Calculated properties

We ran MN15-L on AgAsSe (Pnma) (remark: doubtful) and found that its refractive index at 589 nm is 3.308.